crystal, space group, functional, result
Ba4H6O, "P42/nmc, #137", HSE06, calculated least direct gap 3.67 eV; calculated band gap with spin-orbit coupling 3.66 eV
SrMg6Zn3, "C2/m, #12", r2SCAN+rVV10, volume 21.3 Å³/atom